ruthenium-doped 2H-WSe2 (P63/mmc) at a doping level of 6.7×10²⁰ atoms/cm³ (4.17% W-site substitution), bulk layered, fixed cell of the undoped crystal (r2SCAN+rVV10), periodic neutral dopants, C2v site, SOC excluded by HSE06 on r²SCAN+rVV10 geometries (remark: not checked against measurements; another form is close in energy, and other methods may prefer it) => centre of the Ru d level in the conduction band measured from the top of the valence band 1.97 eV, Ru d-band minimum in the conduction band (relative to E_V) 1.94 eV, upper edge of the Ru d level in the conduction band relative to the VBM 2.02 eV, occupancy of the Ru d level in the conduction band 0.0 %, Ru contribution to the Ru d-derived level in the conduction band 32 %
zinc(II) selenide, In substitutional on Zn paired with a Se monovacancy, lowest-energy configuration for each charge state by HSE06 (remark: not checked against measurements) => formation enthalpy change ΔH_f of the defect (q = +1, E_F = E_VBM) at -1.5% hydrostatic volumetric strain 34 meV, formation enthalpy change ΔH_f of the defect (q = +1, E_F = E_VBM) at +1.5% hydrostatic volumetric strain -51 meV, formation energy relative to the unstrained crystal at +2% biaxial strain in the (001) plane, most stable orientation, defect charge +1, Fermi energy at the valence band edge 20 meV, strain-induced shift in formation energy for the lowest-energy defect orientation, uniaxial stress along [110], +1% strain, q = +1, E_F = E_VBM 2 meV